Computed values

- Hf2TiVTe8 in C2/m: PBEsol+DMFT max. long-lived d moment (PM state) 1.814 μ_B, maximum equal-time d-shell moment 2.422 μ_B, quasiparticle mass enhancement 2.621
- Cs2PbPdCl6 in Fm-3m, platinum-on-palladium substitution, 1 in every 4 substituted: PBEsol+DMFT max. long-lived d moment (PM state) 0.657 μ_B, maximum equal-time d-shell moment 0.997 μ_B